DFT results

Within rSCAN, LiB₃S₅ [P1] is found to have a calculated smallest valence-to-conduction band gap at the same k-point of 2.824 eV.